## SrFe$_{2}$As$_{2}$ (I4/mmm)
PBE results
mean density of states in a window of roughly ±0.2 eV centred on E$_{F}$: 0.567 states/eV per atom